SOGGA11 run on Y10Ga3Bi3 (space group P-62m) finished: average DOS within approximately ±0.4 eV of the Fermi level = 0.711 states/eV per atom